Computed values

## OH-terminated amorphous SiO2 (4.1 OH nm⁻²), reaction [C2H2N3]* + HfCl4 → Cl* + [C2H2N3]HfCl3 at a full inhibitor layer of 1,2,4-triazole (bound by triazole + OH* → C2H2N3* + H2O; 3.4 per nm²), surface cell area 1.45 nm², p = 10 Pa
transition-state theory on HSE06-D3(BJ)//r²SCAN+rVV10 results
remark: not checked against measurements; an unconfirmed saddle; one patch of a glass that a learned potential made; the slab has a lower form; with estimated vibrations
common logarithm of the net per-site reaction rate in s⁻¹ at 150 °C, competition from other reactions ignored: -8.8
common logarithm of the net per-site reaction rate in s⁻¹ at 250 °C, competition from other reactions ignored: -4.6
common logarithm of the net per-site reaction rate in s⁻¹ at 350 °C, competition from other reactions ignored: -3.1

## SiOCN (amorphous, 11 at% H, model formula Si40O40N18C10H14), one NO molecule, at one cell's bottleneck, in a ring of 10 Si, 2 C, 2 N and 6 O atoms, centred 2.16 Å from the nearest atom of the undisturbed glass, closest contact N to O 2.30 Å
transition-state theory on r²SCAN+rVV10 results
remark: not checked against measurements; the glass is a bond-switching model; the search can miss sites where the gas takes an electron or reacts; may hold only below about 10^5 Pa; uncertain by an order of magnitude or more; a real film may be far more permeable
log10 of that cell's dilute-gas permeability in mol/(m s Pa) at 25 °C: -22.6

## bare NiSi (010) substrate (Pnma axes, b < a, c), O atom (bonded to 2 O) of intact adsorbed O3, adsorbed at an areal density of 0.89/nm²
r²SCAN on r²SCAN+rVV10 geometries results
remark: the thin slab distorts; the surface is metastable, as it has a lower form; at best metastable, as a reacted form is lower
O Bader charge (ground state): -0.07 e
QTAIM charge of O in the presence of the core hole, including the hole's charge: -0.08 e
Bader electron gain ΔN of the adsorbate in response to core ionization (overestimates the transferred charge): 0.90

## monoclinic (P21/c) HfO2 with Al on 6.25% of the cation sites and Ta on 6.25% of the cation sites, clamped to the polar phase's (001) plane at 0% biaxial strain, in its own lowest orientation, one quasi-random Hf28Al2Ta2O64 cell
GGA-PBEsol results
remark: not checked against measurements
εr^S (static, mean): 19.2
static ε^S33 in the film frame, long axis along the normal and twofold axis in the plane: 16.0
average high-frequency dielectric constant ε∞: 4.99
lowest principal static dielectric constant at constant strain: 15.7
intermediate principal static dielectric constant at constant strain: 20.9
largest principal static dielectric constant at fixed strain: 20.9

## 4H-SiC in P63mc, O on C's site next to interstitial H, in its lowest form at each charge
HSE results
remark: the pair may not be bound; it may have changed its form; not checked against measurements
strain-induced shift in formation energy under +2% in-plane biaxial strain on (001), q = +3, EF = E_VBM: 156 meV

## hexagonal LuRhSn in P-62m, r2SCAN-relaxed structure
HSE06 + Boltzmann transport with a constant mean free path results
remark: the same calculation in r2SCAN missed its lab check
ordinary RH at 295 K (H ∥ a, low-field limit, negative if electron-like): 1.48 ×10⁻¹⁰ m³/C
ordinary weak-field Hall coefficient at 295 K with the field along the c axis (negative for electron-like carriers): 9.42 ×10⁻¹⁰ m³/C
direction-averaged ordinary low-field Hall coefficient RH at 295 K (negative for electrons): 4.13 ×10⁻¹⁰ m³/C

## m-hafnium oxide, Y_Hf defect, charge +1, spin 1, about C1 symmetry, nucleus: Hf with 7 O at 2.04 to 2.18 Å, 3.82 Å from the atom with the most spin
DD-PBE0 on HSE06 geometries results
remark: a lower, rearranged state exists; the isotropic part lacks core polarization
¹⁷⁷Hf Fermi contact hyperfine interaction: -12.0 MHz
¹⁷⁷Hf anisotropic hyperfine parameter b (A∥ = a + 2b): 0.39 MHz

## silicon in Fd-3m, ordered substitutional alloy with Se occupying 1/16 of the Si sites, F-43m Si15Se cell, zero net charge, [111] tensile loading, transverse and shear stresses relaxed
r²SCAN results
remark: the structure may change to another form before the highest stress
interatomic distance of the most elongated Si-Se neighbor pair at 15% strain in tension: 4.056 Å
interatomic distance of the most elongated Si-Se neighbor pair at 17.5% strain in tension: 4.194 Å
interatomic distance of the most elongated Si-Se neighbor pair at 18.8% strain in tension: 4.256 Å
interatomic distance of the most elongated Si-Se neighbor pair at 20% strain in tension: 4.276 Å

## bare TiN(100) versus amorphous HfO2 with 6.7 OH per nm², initial uptake of MoO2Cl2 after the inhibitor 3-hexyne (100 Pa; a full layer wherever it stays), precursor supplied at 10 Pa
transition-state theory on r²SCAN+rVV10 (no better than guessing on published processes) results
remark: this method missed its lab check on sticking probabilities; first steps on ideal surfaces, not a film's selectivity; one patch of a glass that a learned potential made; this approach missed its lab check on selectivity; uptake on TiN(100) is rough
log10(rate on TiN(100) / rate on HfO2) at 250 °C: 0.0
log10(rate on TiN(100) / rate on HfO2) at 400 °C: 0.0
log10(rate on TiN(100) / rate on HfO2) at 550 °C: 0.0

## antiparallel ZrSe2 homobilayer with the stacking sequence AbC AcB, biaxially strained by +2%, stacking written from the bottom layer up, anion sites capitalized
HSE06 on r²SCAN+rVV10 geometries results
remark: not checked against measurements
site-averaged interlayer electrostatic potential difference φ_upper − φ_lower: 32.4 mV

## 2H-MoS2 (P63/mmc) with As on 6.25% of the S sites (2.3×10²¹ cm⁻³), bulk layered crystal, periodic array of neutral dopants, at the undoped r2SCAN+rVV10 lattice, no spin-orbit coupling
LAK on r²SCAN+rVV10 geometries results
remark: not checked against measurements
depth of the Fermi level below the VBM (pristine host, same hole density, compensating jellium): 0.716 eV

## a free-standing (11-20) film of 6 cation layers cut from α (corundum, R-3c) Al2O3, indexed on a 4.8 × 4.8 × 13.0 Å cell, with 1 × (O added as a peroxide) on each face per 36 Å² cell
one-shot HSE06 on r²SCAN+rVV10 orbitals and geometries results
remark: not checked against measurements; the k-mesh can miss a band edge
ionisation energy (mean of both faces): 8.63 eV
electron affinity referenced to the mean vacuum level of the two surfaces: 2.77 eV
calculated Eg (counting any surface states): 5.85 eV

## gaseous InH2(NCMe), name: (acetonitrile)dihydridoindium
ωB97M-V//ωB97X-D3(BJ) results
remark: not checked against measurements
adiabatic ionisation potential (AIP): 5.31 eV

## the gas-phase reaction CF3C(O)CCOH → OHCCCO + CF3
rev-vdW-DF2//PBE0-D3(BJ) results
remark: not checked against measurements
ΔH_rxn at 298 K: 259.1 kJ/mol

## cubic Al3Li in Pm-3m, aluminum–lithium divacancy
r²SCAN results
remark: not checked against measurements; its lowest form is 2 × Li vacancy plus Li on Al's site
E_bind (> 0 is attractive) for Li vacancy and Al vacancy: 0.00 eV

## orthorhombic titanium disilicide in Fddd, freestanding 1.07 nm (001) film, cell axes a, b, c in order of increasing length, atomic layers: 5, temperature: 300 K, transport direction: [1-10]
RPBE on rescaled r²SCAN geometries results
remark: not checked against measurements; functionals differ widely on its moments
Sharvin conductance per unit width with EF shifted by -0.2 eV: 4.48 G₀/nm
Sharvin conductance per unit width with EF shifted by -0.1 eV: 4.42 G₀/nm
Sharvin conductance per unit width with EF shifted by +0.1 eV: 6.74 G₀/nm
Sharvin conductance per unit width with EF shifted by +0.2 eV: 8.01 G₀/nm